First-principles data

Task: estimate the r2SCAN+rVV10 result for an As dangling bond (back-bonded to two Ga and one In) near the Al2O3/In0.5Ga0.5As(110) interface (1.0 Å into the In0.5Ga0.5As from interface 1, the upper (110) face of In0.5Ga0.5As against Al2O3, total charge 0, reaction: As• + NH3 → As-NH2 + H) (remark: one path at one site in one model; the released atom ends up bonded, not free; an end point may not be fully relaxed; more than one step, with one saddle converged; not checked against measurements).
Answer: ETS − EFS 0.83 eV

Task: estimate the HSE06 on r2SCAN geometries result for an In atom (bonded to 4 O; to 5 O without the defect; 2.37 Å from the defect) at an O vacancy (charge +2; the missing O was bonded to 2 In and 2 Zn; nearest metals Zn at 2.1 Å, In at 2.2 Å, In at 2.4 Å, Zn at 3.1 Å and In at 3.8 Å) in amorphous In-Ga-Zn oxide (In:Ga:Zn = 3:1:1) (remark: such values missed their lab check, which had only other elements; a learned potential made the glass).
Answer: ¹¹⁵In C_Q -337 MHz

Task: estimate the PBEsol result for a 3-atom Mg cluster on TiN(111) capped by 1 ML F occupying the N sites of the following layer (unreacted with the surface) (remark: the same calculation in r2SCAN+rVV10 missed its lab check; an idealized termination).
Answer: energy difference between heaped or upright and flat-lying structures (former minus latter) -0.11 eV

Task: estimate the rev-vdW-DF2 result for the band of the O-H stretch of weakly hydrogen-bonded OH bonded to Al (3 modes per cell) at the reacting site before the step O-H* + SiMe3(NMe2) → O-SiMe3* + HNMe2 on AlN(10-10) surface with each top-layer Al capped by one OH and each top-layer N by one H (0.9 nm² cell).
Answer: mean bond length ⟨r⟩ of the stretching bonds 0.976 Å